Calculated properties

Within r²SCAN+rVV10, monoclinic Nd2CuTe4 in P21, monoclinic is found to have a volume of 29.1 Å³ per atom. Within r²SCAN+rVV10, a neutral tellurium monovacancy in rhombohedral Ca3Bi2Te6 in R-3m, rhombohedral (under tellurium-rich conditions) is found to have a formation energy of 2.18 eV. orthorhombic KTi3NbO9 in Pmn21, orthorhombic was studied in DFT (r2SCAN), where its volume equals 12.9 Å³ per atom. Within derived from HSE06, and from the study of self-trapping (r²SCAN, with the carrier's self-interaction removed), with any spin-orbit correction, La3BiO6 in I213 is found to have a calculated band gap, with any spin-orbit shift, less the depth of the self-trapped electron's level of 1.20 eV. The (210) face of cubic ZnBe3Te4 in P-43m, cubic was studied in r²SCAN+rVV10, where its surface energy equals 0.69 J/m². Within band alignment in G0W0 (on r²SCAN's bands), the (001) face of tetragonal Ca3Ti2O7 in I4/mmm, tetragonal (atoms: as cut) (remark: from the mean of two faces 2.6 eV apart) is found to have an ionisation energy by G0W0 of 5.60 eV and an electron affinity by G0W0 of 1.69 eV. monoclinic Mg2CdTe3 in Cc, monoclinic was studied in DFT (r2SCAN), where its bulk modulus equals 38 GPa. Within the study of a defect (r²SCAN, against HSE06's band edges, with one trapped carrier's self-interaction removed), Cd on Ga's site in InGa3N4 in Cm is found to have a defect's formation energy in mid-gap, under the growth that favours it of 1.96 eV. The (010) surface of Zr2NiGe2 in C2/m (slab: large) was studied in RPBE, where its adsorption energy of H by RPBE equals -0.989 eV. Within DFT (r2SCAN), hexagonal HfTiB4 in P6/mmm, hexagonal is found to have a density of 8.11 g/cm³, an energy above competing phases of 12 meV/atom, a cohesive energy of 7.05 eV/atom and a states at Fermi level of 0.11 per eV per atom. LaMg4Cu in P-62m was studied in DFT (r2SCAN), where its magnetic moment equals 0.00 μB per atom. Within hybrid DFT (HSE06), triclinic Nd8YCr7O24 in P-1, triclinic (remark: 4f moments left out) is found to have a magnetic moment of 0.07 μB per atom.